Simulation summary

- NbTaSbO7F (Amm2, no. 38): SevenNet-l3i5 (machine-learned potential) formation energy -2.32 eV/atom